Simulation summary

Q: What does DFT-HSE06 give for Ba2SrO3 (Cmcm, no. 63) (at 3 gigapascals)?
A: The volume is 18.5 Å3/atom.

Task: estimate the DFT-HSE06 result for Cd2TaAlB8 (P6/mmm, no. 191).
Answer: formation energy from the elements 0.02 eV atom⁻¹

Q: What does DFT-PBEsol give for ramsdellite TiO2 ((100)-plane biaxial strain: -1.2%)?
A: The lowest zone-center optical phonon frequency (negative if imaginary) is 46.80 cm⁻¹, the ⟨ε∞⟩ is 6.339 and the polarization-averaged long-wavelength refractive index is 2.518.
In the lab, unstrained TiO2 (anatase, I41/amd) shows a refractive index of 2.52 (powder, pigment). In the lab, unstrained TiO2 (rutile, P42/mnm) shows an electronic permittivity of 7.37 (weighted mean over directions).

Q: What does vdW-DF3-opt2 give for ZrCo2P2 (P-3m1)?
A: The volume is 13.9 Å3/atom.

Task: estimate the DFT-PBEsol result for Lu2BiSbO8 (C2, no. 5).
Answer: lowest zone-center optical phonon frequency (negative if imaginary) 89.99 cm⁻¹

Task: estimate the HISS result for Sc2InO (R-3m, no. 166) (remark: without LO-TO splitting).
Answer: ω_max(Γ) 433 cm⁻¹

Q: What does DFT-PBEsol give for VCr3B2 (Fmm2) (+0.8% uniaxial strain along [001])?
A: The volume is 9.4 Å3/atom.

Task: estimate the HISS result for Al4N3P (Pm, no. 6) ((001)-plane biaxial strain: +3%).
Answer: volume 12.8 Å3/atom

Task: estimate the DFT-PBEsol result for LaPd2Al (R-3m, no. 166).
Answer: DOS within ~0.2 eV of EF 0.510 states/eV per atom, mean carrier speed at the Fermi energy 5.404 10⁵ m/s, Hill-averaged shear modulus GH 32.84 GPa, Young's modulus (Voigt–Reuss–Hill average) 88.17 GPa, elastic stiffness c11 157.6 GPa and elastic stiffness c12 73.86 GPa

Q: What does r²SCAN+D3(BJ) give for CsRbYInO4 (P2/m, no. 10)?
A: The hole effective mass (harmonic mean over directions) is 1.181 m_0.

Q: What does WC give for CaPtPb2O6 (Cmmm, no. 65) (+3% axial strain in the [100] direction) (remark: doubtful: the average over energy may be far from the value at the Fermi level itself, and can even change the other way)?
A: The DOS within ~0.2 eV of EF is 0.252 states/eV per atom.

Task: estimate the MACE-MPA-0 (machine-learned potential) result for Ru2GeSi (Fm-3m, no. 225).
Answer: volume 13.3 Å3/atom